Computed values

Calculations on RbNaCdO2 (space group C2/c, monoclinic) with HSE06 yield a calculated VBM–CBM gap of 2.57 eV.

Calculations on CuAl3P2Se2 (001) (space group P-4m2, tetragonal) with r2SCAN yield an E_surf of 0.34 J/m2.